Within MS0, a neutral Fe vacancy in NbFeB4 [P6/mmm] (24-atom cell) is found to have a density of states within about 0.4 eV of the Fermi level of 0.293 states/eV per atom.
Within r²SCAN+SOC, a Te_S center (next to 2 Ag and 2 As) in Ag₂AsS₃ [Cm, no. 8] (1/15 substitution) is found to have a density of states within about 0.4 eV of the Fermi level of 0.229 states/eV per atom.
A neutral Ni-on-Al antisite (site 1 of 6) in Ta2NbNi3Al6 [Cm] (36-atom cell) was studied in optB88-vdW, where its density of states within about 0.4 eV of the Fermi level equals 0.666 states/eV per atom.
Ag₂Al₃Sc [P6/mmm, no. 191] was studied in OFR2, where its density of states within about 0.4 eV of the Fermi level equals 0.320 states/eV per atom.
Within r²SCAN, a neutral V_Al center (next to 10 Al, 1 Cu and 1 Mo) in Al₁₀CuMo [P-1, no. 2] (calculated in a cell of 36 atoms) is found to have a density of states within about 0.4 eV of the Fermi level of 0.443 states/eV per atom.
Within HSE, a Pt_Pd center (next to 8 Pd, 1 Ru and 5 Ti) in Pd₄RuTi₃ [P4/mmm, no. 123] (1/16 substitution) is found to have a density of states within about 0.4 eV of the Fermi level of 0.339 states/eV per atom.
TiRuIrSn [I-4m2] was studied in vdW-DF2, where its density of states within about 0.4 eV of the Fermi level equals 0.382 states/eV per atom.
A Cu_Zn center in Ca₃Ni₂Sb₄Zn₂ [P-3m1, no. 164] (1/6 substitution) was studied in r²SCAN, where its density of states within about 0.4 eV of the Fermi level equals 0.543 states/eV per atom.
Within LDA, an As_O center (next to 1 Ti and 2 V) in O₄TiV [I4₁md, no. 109] (1/24 substitution) is found to have a density of states within about 0.4 eV of the Fermi level of 0.389 states/eV per atom, a spin polarisation near the Fermi level of 77.28 %, a net spin moment of the cell of 8.999 μB and a largest spin moment on one atom of 1.530 μB.
Within MN15-L, MgAuP [P3m1] is found to have a density of states within about 0.4 eV of the Fermi level of 0.191 states/eV per atom.
An Au_Ir center in IrMgNiSc [F-43m, no. 216] (1/8 substitution) was studied in r²SCAN, where its density of states within about 0.4 eV of the Fermi level equals 0.450 states/eV per atom.
Within r²SCAN+SOC, a neutral Snᵢ center in Bi₂PSn₄ [R-3m, no. 166] (calculated in a cell of 28 atoms) is found to have a density of states within about 0.4 eV of the Fermi level of 0.405 states/eV per atom.